Simulation summary

Within PBE+D3(BJ), Mo₃S₄SeTe in Cm is found to have a directionally averaged hole effective mass (harmonic mean) of 0.902 m_0.
Within GLLB-SC, the barium calcium arsenide BaCa₂As₂ in Cmc2₁ is found to have a directionally averaged hole effective mass (harmonic mean) of 0.480 m_0.
Within DFT-r2SCAN, Ga2Al2P3As in Cm is found to have a directionally averaged hole effective mass (harmonic mean) of 0.245 m_0.
Within DFT-PBE, zinc metastannate in C2/m (remark: doubtful) is found to have a directionally averaged hole effective mass (harmonic mean) of 2.906 m_0.
Within DFT-PBEsol, In₂Ga₃BAl₂P₈ in Pm is found to have a directionally averaged hole effective mass (harmonic mean) of 0.243 m_0, a Voigt–Reuss–Hill shear modulus of 47.00 GPa, an E_Hill of 118.9 GPa, a maximum phonon frequency at Γ (simulation cell) of 606.3 1/cm, a formation energy referenced to the Amm2 phases of InGa₂AlP₄ and InB₂AlP₄ of 20.63 meV/atom and a Poisson's ratio (Hill) of 0.265.
the magnesium tantalum niobium oxide MgTaNbO₆ in P4̄2₁m was studied in vdW-DF-cx, where its directionally averaged hole effective mass (harmonic mean) equals 1.903 m_0.
Within DFT-PBE, a 2D sheet of hafnium titanium sulfide Hf₂TiS₆ in C2/m (1-layer) is found to have a directionally averaged hole effective mass (harmonic mean) of 0.221 m_0.
Within DFT-PBE, YIn2Ga9N12 in P1 (remark: doubtful) is found to have a directionally averaged hole effective mass (harmonic mean) of 0.511 m_0.